Computed values

When La3NTe3 in No. 62 is calculated with HSE06, the calculated E_gap is 1.35 eV.
We ran r2SCAN on vanadium(IV) oxide(B) and found that its largest atomic magnetic moment is 1.03 μB, its Js is 0.34 T and its magnetic energy difference ΔE = E_other − EFM (lowest-energy other order) is 9 meV per magnetic atom.
We ran r2SCAN on Al8Cu4Lu in No. 139 and found that its atomic volume is 14.8 Å3/atom.
We ran PBEsol with the coupling to phonons on CdS4Sc8 in No. 87 and found that its electronic heat capacity coefficient γel is 42.68 mJ/(mol K²).
When GaInMgO4 in No. 160 is calculated with r2SCAN, the κph,a (300 K, r2SCAN BTE) is 22.94 W/(m·K), the lattice thermal conductivity along the b axis at room temperature (BTE, r2SCAN) is 22.94 W/(m·K), the c-axis κ_lat at room temperature from first-principles Boltzmann transport (r²SCAN) is 15.95 W/(m·K), the r2SCAN BTE mean free path Λ50 at 50% thermal conductivity accumulation at room temperature is 84.1 nm, the directionally averaged lattice thermal conductivity κl at room temperature for a monoisotopic composition (Peierls–Boltzmann equation, r2SCAN) is 20.80 W/(m·K) and the relative weight of four-phonon processes in the scattering of heat-conducting phonons at room temperature (r2SCAN Boltzmann transport) is 4.7 %.
We ran HSE06 on Ca5N5Nb in No. 57 and found that its calculated direct band gap is 2.60 eV.
When DyIr2Si2 in No. 129 is calculated with r2SCAN, the crystallographic density Dx is 12.13 g/cm^3, the energy above the lowest-energy combination of other phases is 29 meV/atom and the D(EF) is 0.43 per eV per atom.
When N4OTi5 in No. 71 is calculated with phonons alone in PBEsol, at 300 K, the electron λ_mfp(300 K) is 2.5 nm.